DFT results

Q: What does r2SCAN give for a (100)-oriented surface of tetragonal NbRu$_{3}$ intermetallic in I4/mmm, no. 139 (5.8 Å film)?
A: The surface energy per unit area is 2.96 J/m².

Q: What does HSE06 give for a (110)-oriented surface of tetragonal Sc$_{5}$PdNi$_{4}$ intermetallic in P4/mmm, no. 123 (4.5 Å film)?
A: The near-Fermi-level density of states (DOS, window half-width ≈ 0.2 eV) is 0.514 states/eV per atom.

Q: What does PBEsol give for the (100) surface of MgYAl4 in Immm (11.2 Å film)?
A: The surface energy per unit area is 1.20 J/m².

Task: estimate the HSE06 result for the (010) surface of Ga5PAs3Sb in Cm (6.0 Å film).
Answer: calculated minimum direct band gap 1.200 eV

Q: What does HSE06 give for the (101) surface of BeCu2I4 in I-42m (21.0 Å film)?
A: The CBM depth below vacuum is 2.40 eV.

Q: What does r2SCAN+D3(BJ) give for rhombohedral zirconium disulfide in R-3m, no. 166?
A: The volume is 23.3 Å^3/atom.

Q: What does HISS give for trigonal H$_{2}$P$_{2}$ZrO$_{6}$ in P-3, no. 147?
A: The calculated electronic band gap is 7.23 eV.

Q: What does HSE06 give for a (11-20)-oriented surface of rhombohedral BaIrIn$_{2}$ intermetallic in R3m, no. 160 (4.7 Å film)?
A: The calculated electronic band gap is 0.00 eV.

Q: What does r2SCAN+D3(BJ) give for the S$_{Cl}$ defect in a sheet of SbSeCl (1 in 12) (remark: doubtful)?
A: The work function φ is 5.83 eV.

Task: estimate the HISS result for tetragonal Fr$_{4}$OCl$_{2}$(100) in I4/mmm, no. 139 (5.8 Å film).
Answer: calculated electronic band gap 2.26 eV

Task: estimate the PBEsol result for CaBe2Ge2-type YIr$_{2}$Si$_{2}$.
Answer: near-Fermi-level density of states (DOS, window half-width ≈ 0.4 eV) 0.475 states/eV per atom

Q: What does PBEsol give for the neutral V$_{La}$ defect (15-fold site) in orthorhombic lanthanum aluminum silicide (La$_{2}$AlSi) in Pmc2$_{1}$, no. 26 (32-atom cell)?
A: The near-Fermi-level density of states (DOS, window half-width ≈ 0.4 eV) is 0.909 states/eV per atom.

Task: estimate the HSE06 result for the In$_{Ge}$ defect in rhombohedral lanthanum rhodium germanide (La$_{2}$Rh$_{3}$Ge) in R-3m, no. 166 (1 in 4).
Answer: ΔE$_{sub}$ 0.84 eV

Q: What does TM give for the neutral V$_{Pd}$ defect in tetragonal YPdGa$_{2}$Al$_{4}$ intermetallic in P4/mmm, no. 123 (32-atom cell)?
A: The near-Fermi-level density of states (DOS, window half-width ≈ 0.4 eV) is 0.253 states/eV per atom.

Task: estimate the MS-B86bl result for a (11-20)-oriented surface of hexagonal strontium gold arsenide (SrAuAs) in P-6m2, no. 187 (6.6 Å film) (remark: doubtful: it includes the strain energy of another functional's geometry).
Answer: surface energy per unit area 0.72 J/m²

Q: What does HSEsol give for a (010)-oriented surface of orthorhombic Ti$_{2}$Al intermetallic in Pnma, no. 62 (9.0 Å film)?
A: The calculated electronic band gap is 0.00 eV.

Q: What does r2SCAN give for the neutral Pd$_{i}$ defect in rhombohedral palladium monotelluride in R3m, no. 160 (30-atom cell)?
A: The near-Fermi-level density of states (DOS, window half-width ≈ 0.4 eV) is 0.444 states/eV per atom.

Q: What does PBEsol+D3 give for orthorhombic Mg$_{2}$CdSe$_{2}$Te(100) in Cmc2$_{1}$, no. 36 (6.5 Å film) (remark: doubtful: it includes the strain energy of another functional's geometry)?
A: The surface energy per unit area is 0.64 J/m².

Task: estimate the r2SCAN result for the Na$_{Ta}$ defect (3-fold site) in Ta$_{4}$AlC$_{3}$ MAX phase (12.5% Na).
Answer: cell length a 3.135 Å, unit-cell parameter c 25.14 Å, mean distance between the dopant and its 3 nearest neighbours 2.525 Å and ΔV/V (per-atom volumes) 4.771 %

Q: What does PBEsol give for tetragonal HZO(110) in I4$_{1}$/amd, no. 141 (3.6 Å film)?
A: The ionisation energy is 5.90 eV.

Task: estimate the r2SCAN result for a (100)-oriented surface of orthorhombic V$_{5}$Au intermetallic in Cmmm, no. 65 (4.4 Å film).
Answer: surface energy per unit area 2.37 J/m²

Q: What does LDA give for the (110) surface of Ti3Ta2Ru4Co in P4mm (4.3 Å film)?
A: The near-Fermi-level density of states (DOS, window half-width ≈ 0.2 eV) is 0.834 states/eV per atom.

Q: What does HSEsol give for a (001)-oriented surface of monoclinic palladium sulfide (Pd$_{5}$S$_{2}$) in C2/c, no. 15 (10.7 Å film)?
A: The work function φ is 5.38 eV.

Q: What does vdW-DF2 give for orthorhombic chromium gallium sulfide (CrGaS$_{3}$) in Cmc2$_{1}$, no. 36?
A: The formation energy from the elements is -0.82 eV atom⁻¹.